Compound  Space group  Case  Method  Result
wolframite-type InVO4  -  phosphorus-on-oxygen substitution (P_O) (2-fold site), 12.5% P  r²SCAN  length of lattice vector a 4.832 Å; cell length b 6.139 Å; c-axis length 5.103 Å; mean dopant–nearest-neighbour distance 1.643 Å; per-atom volume change ΔV/V_0 13.78 %
YAg2Al2  Fmmm  -  r²SCAN  length of lattice vector a 5.910 Å; cell length b 5.949 Å; c-axis length 11.37 Å; volumetric mass density 5.957 g/cc; ⟨d_NN⟩ 2.718 Å; mean Y–neighbor distance (16 nearest neighbors) 3.390 Å
orthorhombic InAl6N7  Imm2  magnesium-on-aluminum substitution (Mg_Al) (site 2 of 3), 8.33% Mg  r²SCAN  length of lattice vector a 3.136 Å; cell length b 22.29 Å; c-axis length 4.502 Å; average bond length at the dopant site (4 nearest neighbors) 2.053 Å; per-atom volume change ΔV/V_0 1.704 %
tetragonal Nb5MoSn2  P-4m2  -  r²SCAN  length of lattice vector a 5.257 Å; c-axis length 5.280 Å